DFT results

the gas-phase reaction GaHCl2 → GaHCl + Cl by a collision-limit estimate on ωB97M-V//PBE0-D3(BJ) (remark: not checked against measurements) -> log10 of an upper bound on the high-pressure rate constant in s⁻¹ (200 °C) -29.6, log10 of an upper bound on the high-pressure rate constant in s⁻¹ (300 °C) -21.5, log10 of an upper bound on the high-pressure rate constant in s⁻¹ (400 °C) -15.8
gas-phase reaction WF6(NH3) → WF6 + NH3 by a collision-limit estimate on ωB97M(2)//PBE0-D3(BJ) (remark: not checked against measurements; at the collision or kT/h limit) -> log10 of an upper bound on the high-pressure rate constant in s⁻¹ (300 °C) 13.1
gas-phase reaction WCl6 → WCl5 + Cl by a collision-limit estimate on CCSD(T)//PBE0-D3(BJ) (remark: not checked against measurements; spin-orbit coupling is treated only roughly) -> log10 of an upper bound on the high-pressure rate constant in s⁻¹ (200 °C) -3.6, log10 of an upper bound on the high-pressure rate constant in s⁻¹ (300 °C) 0.1, log10 of an upper bound on the high-pressure rate constant in s⁻¹ (400 °C) 2.7
gas-phase reaction ZrEt(OMe)3 → Zr(OMe)3 + Et by a collision-limit estimate on PBE0-D3(BJ) (remark: not checked against measurements) -> log10 of an upper bound on the high-pressure rate constant in s⁻¹ (200 °C) -9.1, log10 of an upper bound on the high-pressure rate constant in s⁻¹ (300 °C) -4.0, log10 of an upper bound on the high-pressure rate constant in s⁻¹ (400 °C) -0.5
gas-phase reaction [GaCl]2 → 2 GaCl by a collision-limit estimate on CCSD(T)//PBE0-D3(BJ) (remark: not checked against measurements) -> log10 of an upper bound on the high-pressure rate constant in s⁻¹ (200 °C) 9.9, log10 of an upper bound on the high-pressure rate constant in s⁻¹ (300 °C) 11.0, log10 of an upper bound on the high-pressure rate constant in s⁻¹ (400 °C) 11.8
gas-phase reaction SnCl(NMe2)3 → SnCl(NMe2)2 + NMe2 by a collision-limit estimate on CCSD(T)//PBE0-D3(BJ) (remark: not checked against measurements; the program warned about an electronic state) -> log10 of an upper bound on the high-pressure rate constant in s⁻¹ (200 °C) -9.3, log10 of an upper bound on the high-pressure rate constant in s⁻¹ (300 °C) -4.0, log10 of an upper bound on the high-pressure rate constant in s⁻¹ (400 °C) -0.3
gas-phase reaction WCl5(OMe2) → WCl5 + Me2O by a collision-limit estimate on PBE0-D3(BJ) (remark: not checked against measurements; spin-orbit coupling is treated only roughly) -> log10 of an upper bound on the high-pressure rate constant in s⁻¹ (200 °C) 10.2, log10 of an upper bound on the high-pressure rate constant in s⁻¹ (300 °C) 11.5, log10 of an upper bound on the high-pressure rate constant in s⁻¹ (400 °C) 12.4
gas-phase reaction Co(CF3)(CO)4 → Co(CF3)(CO)3 + CO by a collision-limit estimate on ωB97M(2)//PBE0-D3(BJ) (remark: not checked against measurements; a ground state's spin is unsure) -> log10 of an upper bound on the high-pressure rate constant in s⁻¹ (200 °C) -0.8, log10 of an upper bound on the high-pressure rate constant in s⁻¹ (300 °C) 2.6, log10 of an upper bound on the high-pressure rate constant in s⁻¹ (400 °C) 5.1
the gas-phase reaction SiCl2(thf) → SiCl2 + THF, thf: tetrahydrofuran by a collision-limit estimate on ωB97M-V//PBE0-D3(BJ) (remark: not checked against measurements) -> log10 of an upper bound on the high-pressure rate constant in s⁻¹ (200 °C) 9.8, log10 of an upper bound on the high-pressure rate constant in s⁻¹ (300 °C) 11.3, log10 of an upper bound on the high-pressure rate constant in s⁻¹ (400 °C) 12.4
gas-phase reaction [GaI3]2 → 2 GaI3 by a collision-limit estimate on r²SCAN-D4//PBE0-D3(BJ) (remark: not checked against measurements; at the collision or kT/h limit) -> log10 of an upper bound on the high-pressure rate constant in s⁻¹ (400 °C) 13.1
gas-phase reaction W(C6H6)2 → W(C6H6) + C6H6 by a collision-limit estimate on ωB97M-V//PBE0-D3(BJ) (remark: not checked against measurements; a ground state's spin is unsure) -> log10 of an upper bound on the high-pressure rate constant in s⁻¹ (200 °C) -22.9, log10 of an upper bound on the high-pressure rate constant in s⁻¹ (300 °C) -15.5, log10 of an upper bound on the high-pressure rate constant in s⁻¹ (400 °C) -10.2
gas-phase reaction ZrEt → Zr + Et by a collision-limit estimate on CCSD(T)//PBE0-D3(BJ) (remark: not checked against measurements; a ground state's spin is unsure; spin-orbit coupling is treated only roughly) -> log10 of an upper bound on the high-pressure rate constant in s⁻¹ (200 °C) -8.7, log10 of an upper bound on the high-pressure rate constant in s⁻¹ (300 °C) -4.3, log10 of an upper bound on the high-pressure rate constant in s⁻¹ (400 °C) -1.2
gas-phase reaction Ga(OEt) → Ga + OEt by a collision-limit estimate on r²SCAN-D4//PBE0-D3(BJ) (remark: not checked against measurements) -> log10 of an upper bound on the high-pressure rate constant in s⁻¹ (200 °C) -25.6, log10 of an upper bound on the high-pressure rate constant in s⁻¹ (300 °C) -18.2, log10 of an upper bound on the high-pressure rate constant in s⁻¹ (400 °C) -12.9
gas-phase reaction [AlCl2(NMe2)]2 → 2 AlCl2(NMe2) by a collision-limit estimate on ωB97M-V//PBE0-D3(BJ) (remark: not checked against measurements) -> log10 of an upper bound on the high-pressure rate constant in s⁻¹ (200 °C) -10.0, log10 of an upper bound on the high-pressure rate constant in s⁻¹ (300 °C) -4.7, log10 of an upper bound on the high-pressure rate constant in s⁻¹ (400 °C) -1.0
gas-phase reaction YCp2(SH) → YCp2 + SH by a collision-limit estimate on CCSD(T)//PBE0-D3(BJ) (remark: not checked against measurements; the program warned about an electronic state) -> log10 of an upper bound on the high-pressure rate constant in s⁻¹ (200 °C) -28.4, log10 of an upper bound on the high-pressure rate constant in s⁻¹ (300 °C) -20.4, log10 of an upper bound on the high-pressure rate constant in s⁻¹ (400 °C) -14.8
the gas-phase reaction Ru(dmae)2 → Ru(dmae) + dmae, dmae: 2-dimethylaminoethoxo by a collision-limit estimate on PBE0-D3(BJ) (remark: not checked against measurements; a ground state's spin is unsure) -> log10 of an upper bound on the high-pressure rate constant in s⁻¹ (200 °C) -31.9, log10 of an upper bound on the high-pressure rate constant in s⁻¹ (300 °C) -22.6, log10 of an upper bound on the high-pressure rate constant in s⁻¹ (400 °C) -16.0